Computed values

[MACE-MPA-0 (machine-learned potential)] Cd3In2GaSb3S3 (space group #8): volume per atom = 30.2 Å³ per atom
[DFT-LDA] RbAu3Si (space group #160), +1% (11-20) biaxial strain: volume per atom = 21.7 Å³ per atom
[GGA-PBEsol] In3As2N (space group Cmc21): volume per atom = 23.0 Å³ per atom
[MACE-MPA-0 (machine-learned potential)] Sc4Nb3Se (space group #65): volume per atom = 21.0 Å³ per atom
[GGA-PBEsol] MgSnO3 (space group #12): volume per atom = 11.8 Å³ per atom
[r2SCAN meta-GGA] CrMoSi3C5 (space group R3m): volume per atom = 11.1 Å³ per atom
[r2SCAN meta-GGA] Cu5Sn (space group #216): volume per atom = 13.4 Å³ per atom
[r2SCAN meta-GGA] Cd4N2BrI (space group R-3m): volume per atom = 19.7 Å³ per atom